First-principles data

## rhombohedral Mg6S5Se [R3, #146]
DFT (PBEsol) results
conduction-band effective mass: 0.24 m0

## In3VO4 [Imm2]
vdW-DF-C09 results
conduction-band effective mass: 0.50 m0

## rhombohedral CsBiSTe [R3m, #160]
sX-LDA results
conduction-band effective mass: 0.18 m0

## NaAcPb2SeS3 [Imm2]
r2SCAN meta-GGA results
conduction-band effective mass: 0.27 m0

## monoclinic CuAsF5 [C2/c, #15], sheet, 2 ML
rVV10 results
remark: not the ground state; doubtful
conduction-band effective mass: 2.07 m0

## orthorhombic BiNbO4 [Cmc2_1, #36]
r2SCAN meta-GGA results
remark: doubtful
conduction-band effective mass: 1.03 m0

## SnPt2O6 [C2/m], sheet, 2 layers
r2SCAN+D3(BJ) results
remark: doubtful
conduction-band effective mass: 1.08 m0

## rhombohedral Li2SeI6 [R-3, #148]
MS0 results
conduction-band effective mass: 0.98 m0

## orthorhombic Cs2LiSb [Cmcm, #63]
r2SCAN meta-GGA results
conduction-band effective mass: 0.22 m0

## monoclinic AgTeI [C2/m, #12]
DFT-LDA results
remark: doubtful
conduction-band effective mass: 0.20 m0

## Be3HgMgZnTe6 [Cm]
HSE06 hybrid DFT results
conduction-band effective mass: 0.41 m0

## rhombohedral Be4SeO7 [R3, #146]
AK13 results
remark: doubtful
conduction-band effective mass: 3.07 m0